clean GaN(10-10), etch step *NH2 + *NH → *N + NH3(g) (NH3 forming from NH2 and a neighbouring NH; once the site has reacted with 3 HF), A_cell = 0.99 nm²; r²SCAN+rVV10; N-H distance at the transition state (a bond that the reaction forms) 1.33 Å; nitrogen–hydrogen separation in the transition state for the bond that breaks 1.45 angstrom; N-Ga distance at the transition state (a bond that the reaction breaks, shorter of two) 2.02 Å; N-Ga distance at the transition state (a bond that the reaction breaks, longer of two) 2.58 Å; lower limit for the imaginary reaction-coordinate frequency of the activated complex 1598 cm^-1
Si0.5Ge0.5(100)-(2×1):H (one H per dimer atom), etch step (*Ge)2(*SiH)GeH + NF2(g) → (*Ge)2(*SiH)Ge• + NHF2(g) (NF2• taking H), A_cell = 1.22 nm²; r²SCAN+rVV10 (remark: one random arrangement of the alloy); N-H distance at the transition state (a bond that the reaction forms) 1.47 Å; germanium–hydrogen separation in the transition state for the bond that breaks 1.68 angstrom; lower limit for the imaginary reaction-coordinate frequency of the activated complex 1005 cm^-1
α-cristobalite SiO2(101) at a hydroxyl coverage of 4.9 nm⁻² (one OH per silanol Si), reaction O-SiH(NMe2)2* + NH2 → O-SiH(NMe2)(NMeCH2)* + NH3 (hydrogen abstraction by a radical; following O-H* + SiH(NMe2)3 → O-SiH(NMe2)2* + HNMe2; the grafted Si is bonded to one O of the surface), A_cell = 1.63 nm²; r²SCAN+rVV10; TS bond length of the new N-H bond 1.48 angstrom; saddle-point distance R(C···H) of the bond broken in the reaction 1.21 angstrom; lower limit for the imaginary reaction-coordinate frequency of the activated complex 457 cm^-1
bare W(110), reaction triazole → C2H2N3* + H* (by N-H scission; triazole = 1,2,4-triazole), 1.13 nm² cell; r²SCAN+rVV10; N–H separation at the saddle point for the bond that breaks 1.35 angstrom; lower bound for the imaginary normal-mode frequency of the first-order saddle point 1383 cm^-1